DFT results

optB88-vdW predicts that the (11-20) surface of B2NP [P3m1] (film thickness 8.7 Å) has a calculated lowest direct bandgap of 1.197 eV. DFT (LDA) gives the (110) surface of half-Heusler ZrNiSn (film thickness 8.6 Å) a surface formation energy of 2.24 J/m². optB88-vdW gives LiAg2 [P-3m1] a DOS near E_F (about ±0.2 eV) of 0.284 states/eV per atom and a mean carrier speed at the Fermi energy of 11.02 10⁵ m/s. rev-vdW-DF2 predicts that NbMoSe2Te2 [P3m1] has a DOS near E_F (about ±0.4 eV) of 0.463 states/eV per atom.